Computed values

At the ωB97M-V/SMD//B3LYP-D4 with no outer waters level, aqueous [Cr(C2H6NO)(H2O)4]²⁺ (octahedral, quartet, ligand bound by 1 alcohol O and 1 amine N; ligand, in any protonation state: ethanolamine) shows a Cr partial atomic charge (IAO) of 1.51 e, an intrinsic atomic orbital charge on the ethanolamine ligand of -0.24 e, a mean net charge per inner-sphere water molecule in the intrinsic atomic orbital basis of 0.18 e, an IAO charge on the most positive H of 0.447 e and a Cr spin population of 2.94.
At the ωB97M-V/SMD//B3LYP-D4 with no outer waters level, aqueous [Cr(CH3N5)(OH)2(H2O)3]⁺ (octahedral, quartet, ligand bound by 1 ring N, protonated at ring N; ligand, in any protonation state: 5-aminotetrazolate) shows a Cr partial atomic charge (IAO) of 1.49 e, an intrinsic atomic orbital charge on the 5-aminotetrazolate ligand of 0.22 e, a ⟨q$_{IAO}$⟩ of the OH ligands of -0.57 e, a mean net charge per inner-sphere water molecule in the intrinsic atomic orbital basis of 0.14 e, an IAO charge on the most positive H of 0.439 e and a Cr spin population of 2.90.
At the ωB97M-V/SMD//B3LYP-D4 with no outer waters level, [Cr(C$_{3}$H$_{2}$O$_{4}$)$_{2}$(H$_{2}$O)$_{2}$]⁻ in aqueous solution (octahedral, quartet, ligand bound by 4 carboxyl O; ligand, in any protonation state: malonate) shows a Cr partial atomic charge (IAO) of 1.50 e, a mean intrinsic atomic orbital charge per malonate ligand of -1.41 e, a mean net charge per inner-sphere water molecule in the intrinsic atomic orbital basis of 0.16 e, an IAO charge on the most positive H of 0.440 e and a Cr spin population of 2.91.